At the DFT-r2SCAN level, hexagonal SiC (4H, P6₃mc) with 1.3×10²¹ Al atoms/cm³ occupying 2.78% of the Si positions (dopants: neutral and periodic, site: hexagonal, neighbors: 4 C, lattice: undoped r2SCAN, site symmetry: 3m, SOC: off) (remark: the same calculation in HSE06 missed its lab check; another form is close in energy, and other methods may prefer it) shows a rigid-band m*_opt of the dopant-free host at matched hole concentration of 1.07 m_e and a rigid-band unscreened plasma energy of the pristine host at equal hole density of 1.32 eV.